Calculated properties

With r²SCAN on HSE06 geometries, we obtain for a Mg-for-Si substitution (Mg(Si)) in 3C-SiC [F-43m] (3C polytype, charge 0, spin 1, about C3v symmetry, nucleus: Si with 4 C at 1.84 to 1.89 Å, 1.84 Å from the atom with the most spin, mean of 3 alike) (remark: the isotropic part lacks core polarization) a Fermi-contact hyperfine coupling a for silicon-29 of 10.9 MHz and a ²⁹Si anisotropic hyperfine parameter b (with A∥ = a + 2b) of 0.28 MHz.

Calculations on Sn on Si's site next to interstitial Co in diamond cubic Si [Fd-3m] (charge +1, spin 1, about C2v symmetry, nucleus: Si with 3 Si at 2.34 to 2.37 Å, 1 Co at 2.49 Å and 1 Sn at 2.57 Å, 2.49 Å from the atom with the most spin, mean of 2 alike) with HSE06 hybrid DFT (remark: the isotropic part lacks core polarization) yield a Fermi-contact hyperfine coupling a for silicon-29 of -7.12 MHz and a ²⁹Si anisotropic hyperfine parameter b (with A∥ = a + 2b) of 1.01 MHz.